## MgSc3S4 [I4/mmm]
DFT-r2SCAN results
G: 60.8 GPa
Young's modulus: 151 GPa
lateral contraction ratio ν: 0.25
theoretical density: 3.37 g/cm3
bulk modulus: 99.1 GPa
universal anisotropy index (5G_V/G_R + K_V/K_R − 6): 0.76

## RbLiFeBr4 [I-4]
r²SCAN+U+rVV10 results
total magnetic moment per atom: 0.57 Bohr magnetons per atom

## Rb2BaTa2O7 [I4/mmm]
DFT-r2SCAN results
dE_g/dP: 10.4 meV/GPa
computed slope of E_g versus the natural logarithm of volume: -0.90 eV
computed direct-gap volume deformation potential a_V: -0.59 eV
bulk modulus: 87.2 GPa

## Y2CuGe3 [Fmmm]
DFT-r2SCAN results
formation energy per atom: -0.73 eV atom⁻¹

## SmRu2B2 [Fddd]
DFT-r2SCAN results
mean imaginary part of the interband dielectric function from 800 to 2500 nm: 25

## CaMg4Sn2 [P42/mnm]
DFT-r2SCAN results
Ca-3d N(E_F) per eV per Ca atom: 0.47
Sn-5s N(E_F) per eV per Sn atom: 0.032
Sn-5p N(E_F) per eV per Sn atom: 0.30

## MnPaSe3 [Cmcm]
r²SCAN shifted to the HSE06 gap results
refractive index n (λ → ∞): 3.54
clamped-ion dielectric permittivity ε(∞): 12.6
refractive index at 589 nm: 3.20
double refraction at long wavelengths: 0.976
birefringence at a wavelength of 589 nm: 1.316
threshold energy for direct absorption of 1 per micrometer: 1.25 eV

## Sr2HfPt4Ga3 [P-4m2]
DFT-r2SCAN results
formation energy per atom: -0.94 eV atom⁻¹

## Y2Rh6Si [Fm-3m]
DFT-r2SCAN results
d_NN(Rh–Si): 2.27 angstrom
d_NN(Y–Rh): 2.97 angstrom

## C10H8O3 [P-1]
r²SCAN+rVV10 results
dE_g/dP: -154 meV/GPa
computed slope of E_g versus the natural logarithm of volume: 2.10 eV
computed direct-gap volume deformation potential a_V: 1.57 eV
bulk modulus: 13.6 GPa

## HoFe2Ge2 [I4/mmm]
DFT-r2SCAN results
net magnetisation without the 4f contribution: 5.27 μB per formula unit
magnetization μ₀M without 4f moments: 0.75 T
spin polarization P at E_F (%, excl. 4f moments): -4

## Sc4Si2N [I4/mmm]
DFT-r2SCAN results
atomic volume: 18.1 Å^3/atom